Calculated properties

crystal & space group & functional & density [g/cm³] & energy above competing phases [meV/atom] & cohesive energy [eV/atom] & states at Fermi level [per eV per atom] \\
\hline
BaCuGa & P6$_{3}$/mmc & DFT-r2SCAN & 5.60 & 113 & 3.15 & 0.79 \\
Mg$_{5}$Pd$_{10}$Si$_{16}$ & F-43m & DFT-r2SCAN & 5.46 & 3 & 4.46 & 0.20 \\